{"compound": "a-InGaZnO4 (cooling rate 3 K/ps)", "system": "Zn atom (bonded to 4 O; 3.41 Å from the defect) at interstitial H (charge -1; as a hydroxyl; nearest metals Ga at 2.4 Å, In at 2.6 Å, Ga at 2.7 Å, Ga at 2.9 Å and Zn at 3.1 Å)", "method": "LAK on r²SCAN geometries", "remark": "such values missed their lab check; a learned potential made the glass; metals trap two of the electrons, and in HSE06 such forms are almost never as stable as charge +1", "⁶⁷Zn quadrupolar coupling constant C_Q [MHz]": -22.6}